Calculated properties

Within r2SCAN on r2SCAN+rVV10 geometries, a surface Mo atom (bonded to 10 Mo, and to Cl of the adsorbate; 0.1 Å above the adsorbate-free surface's top heavy atom; one of 2 alike) beside intact adsorbed SiMeCl3 on bare Mo(110) (coverage 0.89 per nm²) (remark: at best metastable, as a reacted form is lower) is found to have a Bader effective charge of molybdenum in the ground state of 0.05 e and an atoms-in-molecules (AIM) charge on Mo with the core vacancy present and its charge counted of -0.38 e.
An O atom (bonded to 2 Si at 1.65 to 1.68 Å and 1 La at 2.48 Å; bonded to the added La; 0.6 Å into the amorphous SiO2 from the interface) at an O vacancy with 2 La in place of Hf and Zr beside it (charge 0; 0.8 Å into the orthorhombic Hf0.5Zr0.5O2 from the interface) in a stack of (100)-oriented orthorhombic Hf0.5Zr0.5O2 on amorphous SiO2 was studied in PBEsol ΔSCF on HSE06 geometries (remark: atoms' shifts narrowly missed their lab check; one small model of the interface; the alloy is an ordered stand-in; includes a wider rearrangement of the stack; atoms move off their sites), where its O 1s chemical shift relative to the same atom in the absence of the defect equals -0.07 eV, its initial-state contribution to the O 1s core-level shift relative to the same atom without the defect equals -0.27 eV and its final-state component of the O 1s CLS vs. the same atom in the defect-free cell equals 0.20 eV.
A C atom (in C4H8O; bonded to 3 H and C) of reacted butanal (turned into C5H11O (with CH3 from the slab, on Si)) on amorphous SiO2 with 2.1 OSiMe3 and 2.1 OH per nm² (coverage 0.69 per nm²) was studied in PBEsol ΔSCF on r2SCAN+rVV10 geometries (remark: not checked against measurements; one small patch, and a learned potential made the glass; the surface is metastable, as it has a lower form; other products may be lower), where its core-level C 1s binding-energy shift (relative to C bonded to 3 H and C in gaseous butanal) equals -1.34 eV.
A Ca-on-Al substitution (Ca_Al) in ordered Ga0.75Al0.25P in #215 (ordered alloy, chemical potentials referenced to the elemental phases) was studied in hybrid DFT (HSE06) (remark: not converged with the cell's size; not checked against measurements), where its formation energy (charge 0, Fermi level at VBM) equals 2.22 eV.
Mo(NH3)P(PF3)4 adsorbed on Mo/N-terminated β-Mo2N(001) was studied in rev-vdW-DF2, where its closest F(ads)–Mo(surf) contact equals 2.26 Å, its closest P(ads)–Mo(surf) contact equals 2.46 Å, its length of the longest Mo-P bond within the adsorbed species equals 2.63 Å, its length of the longest F-P bond within the adsorbed species equals 1.69 Å and its d(Mo–N) in the adsorbate equals 2.34 Å.
A Zr atom (in Cl3Zr; bonded to 3 Cl, and to 3 O of the surface) of reacted ZrCl4 (split into Cl3Zr (on Ga and O) and Cl (on Ga)) on clean β-Ga2O3(010) surface (coverage = 0.73/nm2) was studied in r2SCAN on r2SCAN+rVV10 geometries (remark: the surface is metastable, as it has a lower form; other products may be lower), where its Bader effective charge of zirconium in the ground state equals 2.51 e, its atoms-in-molecules (AIM) charge on Zr with the core vacancy present and its charge counted equals 2.49 e and its ΔN_Bader of the adsorbate (core-hole state minus ground state, overestimates charge transfer) equals 0.58.
Within ωB97X-D3(BJ), the reactant complex of the gas-phase ligand exchange Ru(CH3)Cp(CO)2 + AlCl3 → Ru(CH3)Cl(CO)2 + AlCpCl2 (singlet) is found to have an entropy difference ΔS vs. free reactants (298 K, 1 bar) of -169.7 J/(mol K), an internuclear distance R(O–Al) of the additional bond between the two reactant fragments of 1.97 Å, a bond order (Mayer) of the additional O···Al bonding interaction between the reactants of 0.49 and a Σq_Hirshfeld (atoms of reactant 1) of 0.27 e.
An Au-on-In substitution (Au_In) in bixbyite In2O3 in #206 (6-fold O-coordinated In site, mean distance 2.18 Å, total magnetic moment 0 μB for q = +2 and 1 μB for q = +1) was studied in HSE06 + one-dimensional multiphonon theory (remark: one charge is never the lowest (negative U); the carrier changes its orbital on the way; the host also self-traps holes; other routes probably dominate; the repulsion is overstated; such values missed their lab check badly, and real capture can be far faster), where its direct NMP hole capture cross section, 300 K, charge state +1 equals 1.4e-21 cm², its direct NMP hole capture cross section, 150 K, charge state +1 equals 3.2e-23 cm², its direct NMP hole capture cross section, 450 K, charge state +1 equals 7.4e-21 cm², its Cp (300 K, direct multiphonon capture, defect charge q = +1 before capture) equals 7.1e-15 cm³/s and its activation energy of the hole capture cross section near 300 K for charge state +1 equals 0.12 eV.
Within ωB97M-V//r2SCAN+rVV10, the reaction Zr(dmae)2* + F* + Hdmae(g) → Zr(dmae)3* + HF(g) (dmae = 2-dimethylaminoethoxide) at a top Zr atom (originally bonded to 6 F; already out on the surface, 6.4 Å from its lattice site) on fluorinated m-ZrO2(-111) with 18.0 F/nm² (reconstructed surface, 1.33 nm² cell) (remark: not checked against measurements; crowded by its periodic images; includes a rearrangement of the surface; the surface has many rebuilt forms, and lower ones may exist; the surface is metastable, as it has a lower form) is found to have a reaction energy of the ligand uptake step of 0.08 eV.
Within CCSD(T)//ωB97X-D3(BJ), the gas-phase dissociative electron attachment e⁻ + Ir(NMe2)2 → Ir(NMe2) + NMe2⁻ (remark: not checked against measurements) is found to have a thermochemical threshold at 0 K of 3.09 eV.
the transition state for diffusion of P into the Al-terminated RuAl(100) surface (1.4 P atoms/nm², between its most stable site on the surface and that 2.15 to 4.3 Å deep) was studied in rev-vdW-DF2 (remark: the saddle leads to a state with a displaced host atom), where its height h of P above the top atoms of the bare surface equals -3.97 Å, its nearest P–Ru separation equals 2.14 Å, its nearest P–Al separation equals 2.14 Å and its atoms-in-molecules (AIM) charge of phosphorus equals -0.81 e.
A Ga atom (neighbours O at 1.81, 1.86 and 1.86 Å; H at 1.69 Å; nearest metal Ga at 3.01 Å; 1.69 Å from the defect) at an O vacancy holding one H (charge +1; as H on metal; the missing O was bonded to 3 Ga; nearest metals Ga at 1.8 Å, Ga at 1.9 Å, Ga at 2.8 Å, Ga at 3.5 Å and Ga at 3.7 Å) in amorphous Ga-Zn oxide (Ga:Zn = 2:1) was studied in r2SCAN ΔSCF (remark: not checked against measurements; a learned potential made the glass; includes a lasting rearrangement of the glass; without the cell's charged background, about 0.2 eV higher per unit of positive charge), where its Ga 2p core-level binding energy shift relative to the Ga average in the defect-free film equals 0.63 eV.
Within LC-ωPBE-D3(BJ)/SMD//B3LYP-D4, the wet-chemical oxidation of the Si-Ge bond in SiGe (Si(GeH3)3-GeH3 cluster) by F⁻-containing aqueous H2O2 (1 mol dm⁻³ preassociated etchant, 3 further water molecules treated explicitly, oxidation in more than one elementary step) (remark: this method missed its lab check) is found to have a Gibbs free energy of the reactant complex relative to the separated reactants at 25 °C of 21.1 kJ mol⁻¹, a first transition-state Gibbs energy referenced to infinitely separated reactants (silicon–oxygen bond formation and 2 hydrogen transfers, 25 °C) of 95.1 kJ mol⁻¹, a G_rel of the intermediate (adduct, 25 °C, separated reactants as reference) of 92.0 kJ mol⁻¹, a ΔG(TS2) vs. separated reactants (Ge–O forming, Si–Ge and O–O breaking, H transfer, 25 °C) of 147.9 kJ mol⁻¹ and a Gibbs free energy change from the separated reactants to the product complex at 25 °C of -381.9 kJ mol⁻¹.
wurtzite CdSe (P63mc) with Cl on 2.78% of the Se sites (4.9×10²⁰ cm⁻³) (periodic array of neutral dopants, at the undoped r2SCAN+rVV10 lattice, no spin-orbit coupling) was studied in TASK on r2SCAN geometries (remark: the same calculation in HSE06 missed its lab check), where its Burstein–Moss shift ΔEBM (undoped host, rigid bands, same electron concentration) equals 1.101 eV, its optical effective mass of the undoped host in the rigid-band approximation at the same electron concentration equals 0.341 m₀ and its unscreened plasmon energy of the undoped host at matched electron density in the rigid-band approximation (RBA) equals 1.41 eV.
substitutional W at a Si site of the coincidence interface joining Si-terminated CoSi2(111) to two graphene layers (substituting for Si 4.6 Å from the interface plane, one solute atom per 1.10 nm², matched at 3:7 surface cells, rotated by 10.9°, graphene strained by 0.1% and 0.1%) was studied in r2SCAN+rVV10 (remark: not checked against measurements; an idealized interface, with no sites tried inside the graphene), where its energy change on moving the solute from a substitutional site in bulk CoSi2 to the segregation site equals -0.25 eV.
The Ni-Sn pair (Ni_i–Sn_Si) in Si (charge +1, spin 1/2, about Cs symmetry, nucleus: Si with 1 Ni at 2.26 Å and 4 Si at 2.34 to 2.47 Å, 2.26 Å from the atom with the most spin) was studied in hybrid DFT (HSE06) (remark: sensitive to the k-mesh), where its Voronoi spin population of the atom equals 0.080 electrons, its s-orbital spin population in the atom's PAW sphere equals 0.002 electrons, its local p-channel spin population (PAW-sphere projection) equals 0.036 electrons and its d-projected spin magnetization within the atom's PAW sphere equals -0.002 electrons.
Within DFT (PBEsol), the band of the Hf-Cl stretch of Cl bonded to Hf (one mode per cell) at the reacting site after the step O-H* + (O)2HfCl2* → (O)3HfCl* + HCl (earlier: HfCl4 binds at O-H and loses Cl as HCl, then the grafted group loses Cl as HCl to another O-H; one surface proton had also moved) on HfO2(001) (monoclinic, hydroxylated, 7.6 bridging OH/nm²) (in-plane cell area of 1.1 nm²) (remark: such values missed their lab check in r2SCAN+rVV10; the product may have lower forms) is found to have a harmonic frequency ω of 368 1/cm.
the decomposition of SiH3CH3* to CH3* + SiH3* on Cp-covered Ni/Si-terminated NiSi(111) at 1.9 Cp/nm² (in-plane cell area 1.54 nm²) was studied in r2SCAN+rVV10//rev-vdW-DF2 (remark: the same calculation in rev-vdW-DF2 missed its lab check on clean surfaces' barriers; the clean surface was searched harder than the layer; only an estimate, as no saddle converged; the clean surface's cell may differ in width; it binds differently on the clean surface), where its transition-state destabilisation relative to the clean surface, both energies referenced to the gas (positive = less stable) equals -0.40 eV.
An In atom (bonded to 6 O at 2.13 to 2.35 Å) (the lower in coupling of 2 such) in amorphous mixed oxide of indium, gallium and zinc in the atomic proportions 4:1:1 (non-defective cell, melt-quench realization 5) was studied in LAK on r2SCAN geometries (remark: such values missed their lab check, which had only other elements; a learned potential made the glass; the sign means little, as η is near 1), where its ¹¹⁵In nuclear quadrupole coupling constant (C_Q) equals 191 MHz.
Within r2SCAN with half a core hole, an O atom (neighbours Ga at 1.90 Å (which has 4 O), In at 2.09 Å (5 O), In at 2.22 Å (6 O), In at 2.43 Å (6 O); 2.0 Å from the defect) at an O vacancy (charge +2; the missing O was bonded to 2 In and 1 Ga; nearest metals Ga at 1.7 Å, In at 2.1 Å, In at 2.3 Å, In at 3.2 Å and Ga at 3.3 Å) in amorphous In-Ga-Zn oxide (In:Ga:Zn = 3:1:1) (1 eV broadening, energy scale calibrated to ZnO's measured peak) (remark: not checked against measurements; a learned potential made the glass) is found to have an O K-edge absorption cross section at the 1st of 2 peaks of 1.25 Mb and an absolute height of the 2nd of 2 peaks in the oxygen K-edge absorption spectrum of 1.04 Mb.
Within LAK on r2SCAN geometries, an O atom (bonded to 1 In and 1 Ga; to 1 In and 2 Ga without the defect; 2.45 Å from the defect) at an O vacancy with two H 4.2 and 7.2 Å away (charge +2; as one H on metal and a hydroxyl; the missing O was bonded to 3 Ga; the metals nearest to the vacant site are Ga at 1.9 Å, Ga at 2.2 Å, Ga at 2.3 Å, Ga at 3.0 Å and Ga at 3.0 Å) in amorphous indium-gallium oxide (1:5 In:Ga) (remark: such values missed their lab check; a learned potential made the glass) is found to have a ¹⁷O C_Q of 5.15 MHz.
The F-Ca pair (F_O–Ca_Y) in cubic Y2O3 (charge 0, on the Y site with 6 O at 2.28 Å, atom: O with 3 Y at 2.22 to 2.30 Å and 1 Ca at 2.35 Å, 2.3 Å from the defect) was studied in r2SCAN ΔSCF (remark: such values missed their lab check), where its ΔBE(O 1s) vs. defect-free bulk equals -0.29 eV, its initial-state contribution to the O 1s core-level shift relative to the perfect crystal equals -0.30 eV and its final-state contribution to the O 1s core-level shift relative to the perfect crystal equals 0.01 eV.
Within r2SCAN+rVV10 on r2SCAN geometries, an interstitial Be impurity in carbon-doped silicon oxide (SiCOH) with 2 CH3 per 3 Si (EF = E_CBM − Eg/2) (remark: not checked against measurements; the glass is a bond-switching model; no lower charge was tried) is found to have a most stable charge state of 0.00 e.
Within HSE06-D3(BJ)//r2SCAN+rVV10, the reaction H2O(g) → OH* + H* (dissociative adsorption) at two atoms of one trimer (bare As and bare As) on clean InAs(111)B-2×2 (1.92 nm² cell) (remark: r2SCAN+rVV10 missed its lab check on barriers) is found to have an activation energy with respect to the adsorbed reactant of 1.53 eV, a ΔE‡ measured from the infinitely separated reactants of 1.24 eV, a ΔE‡_rev of 0.77 eV and an Ea,overall (largest energy increase from any state to a later one) of 1.53 eV.
Within DFT (r2SCAN), interstitial Si in amorphous Ru50Zr50 (largest interstitial voids as initial sites, relaxed, arithmetic mean over sites) (remark: this method missed its lab check; a learned potential made the glass; some hops don't start from their lowest state; single hops understate the barrier to diffusion) is found to have a migration barrier of the lowest-energy single hop, relative to its starting site of 1.16 eV.
Within DD-PBE0, N on O's site in amorphous Ga-Zn oxide (Ga:Zn = 5:1) (at an O site originally bonded to Ga at 1.81 Å, Ga at 1.92 Å, Zn at 2.02 Å) (remark: a learned potential made the glass; not checked against measurements, and a related check on crystals missed; one site in one model) is found to have an energy of the oxygen vacancy filling reaction with half a molecule of N2 (defect charge 0 unfilled and -1 filled, Fermi level at the conduction band minimum, negative if favoured) of -0.97 eV and an energy of the oxygen vacancy filling reaction with half a molecule of N2 (defect charge +2 unfilled and -1 filled, Fermi level at the conduction band minimum, negative if favoured) of -3.45 eV.
B on Ga's site next to a vacancy of Ga in zinc-blende GaAs in F-43m (charge -1, spin 1, about Cs symmetry, nucleus: As with 3 Ga at 2.44 to 2.46 Å, 3.78 Å from the atom with the most spin, mean of 2 alike) was studied in PBEsol on HSE06 geometries (remark: the isotropic part lacks core polarization; in a test radical the isotropic part was over 25% off the all-electron value), where its isotropic part of the ⁷⁵As hyperfine interaction equals 161 MHz and its axial hyperfine interaction parameter b for ⁷⁵As (where A∥ = a + 2b) equals 39.9 MHz.
Within PBEsol ΔSCF on r2SCAN geometries, an N atom (bonded to 5 Ti at 2.05 to 2.12 Å; 2.2 Å from the defect's centre; 4.3 Å into the electrode from the electrode's other outer plane) at a Ti vacancy (4.3 Å into the electrode from the electrode's outer plane) in a stack of TiN(001)/m-ZrO2(010)/TiN(001) stack with 5.5 extra O atoms per nm² (remark: atoms' shifts narrowly missed their lab check; one small model of the interface) is found to have a N 1s chemical shift relative to the same atom in the absence of the defect of -0.60 eV, an initial-state contribution to the N 1s core-level shift relative to the same atom without the defect of -0.55 eV and a final-state component of the N 1s CLS vs. the same atom in the defect-free cell of -0.05 eV.
Within HSE06 on r2SCAN geometries, InGaZnO4:Sc (R3m, 11.1% substitution on the Zn site, [Sc] = 1.4×10²¹ cm⁻³) (host crystal with unmixed Ga and Zn layers at its undoped r2SCAN lattice constants, regularly spaced neutral dopants, without spin-orbit effects) (remark: this method missed its lab check) is found to have a computed doping-induced band gap change between the host-like band edges of 0.029 eV.
An In atom (with a share of the trapped electrons; neighbours O at 2.12, 2.19 and 2.28 Å; H at 2.18 Å; nearest metal In at 2.87 Å; 2.06 Å from the defect) at an O vacancy holding one H (charge -1; as H on metal; the missing O was bonded to 1 In and 2 Ga; nearest metals Ga at 1.8 Å, In at 2.1 Å, Ga at 2.4 Å, In at 3.0 Å and Ga at 3.6 Å) in amorphous indium-gallium oxide (1:2 In:Ga) was studied in LAK on r2SCAN geometries (remark: such values missed their lab check, which had only other elements; a learned potential made the glass; it may ionize in a larger cell; metals trap two of the electrons, and in HSE06 such forms are almost never as stable as charge +1), where its ¹¹⁵In nuclear quadrupole coupling constant (C_Q) equals -340 MHz and its quadrupolar asymmetry parameter ηQ equals 0.33.
Within r2SCAN+rVV10, Mo/V(110), single adatom at a close-packed step (remark: the adatom is metastable, as it's lower once it enters or rearranges the surface) is found to have a step attachment energy at the ascending step edge, relative to the terrace (negative if bound to the step) of -0.688 eV.
tantalum-doped rutile GeO2 (P42/mnm), 6.25% Ge-site substitution, 2.2×10²¹ cm⁻³ (regularly spaced neutral dopants, constrained to the pristine r2SCAN cell, no SO coupling) was studied in DFT (r2SCAN) (remark: not checked against measurements; dopant states pin the Fermi level, so the carrier count is an estimate), where its Ta-projected weight of the conduction-band edge equals 3.4 % and its CBM exchange splitting ΔEex (minority − majority) equals 0.034 eV.